Calculated properties

palladium (No. 225) (at 5 gigapascals) was studied in r2SCAN, where its total EPC strength λ equals 0.371 and its electron mean free path at 300 K equals 8.418 nm. zirconium mononitride (No. 225) (keeping the TiN lattice) was studied in r2SCAN, where its total EPC strength λ equals 0.590 and its electron mean free path at 300 K equals 10.49 nm. Within PBEsol, rock-salt lanthanum monosulfide (No. 225) (at 2 gigapascals) is found to have a total EPC strength λ of 0.337 and an electron mean free path at 300 K of 8.605 nm. Within PBEsol, Ag (Fm-3m) (+1.5% shear strain between [110] and [001]) is found to have a total EPC strength λ of 0.122 and an electron mean free path at 300 K of 52.60 nm. Measurements on unstrained Ag (Fm-3m) find an electron–phonon coupling constant of 0.13 (recommended thermodynamic lambda). B2 CdSc was studied in PBEsol, where its total EPC strength λ equals 0.263 and its electron mean free path at 300 K equals 5.381 nm. Within PBEsol, MoRu₃ (No. 221) is found to have a total EPC strength λ of 0.748 and an electron mean free path at 300 K of 6.874 nm. Within r2SCAN, rock-salt titanium monocarbide (No. 225) is found to have a total EPC strength λ of 0.207 and an electron mean free path at 300 K of 23.18 nm. D022 titanium trialuminide (uniaxial [110] strain of -1%) was studied in PBEsol, where its total EPC strength λ equals 0.157 and its electron mean free path at 300 K equals 16.06 nm. Within r2SCAN, fluorite-type nickel disilicide (at 15 gigapascals) is found to have a total EPC strength λ of 0.237 and an electron mean free path at 300 K of 16.76 nm. rock-salt titanium mononitride (at 1.5 gigapascals) was studied in r2SCAN, where its total EPC strength λ equals 0.750 and its electron mean free path at 300 K equals 3.792 nm. Within r2SCAN, B2 ScAg (Pm-3m) is found to have a total EPC strength λ of 0.378 and an electron mean free path at 300 K of 5.373 nm. fcc calcium (No. 225) (strained +3% in shear between [001] and [110]) was studied in r2SCAN (remark: doubtful), where its total EPC strength λ equals 0.125.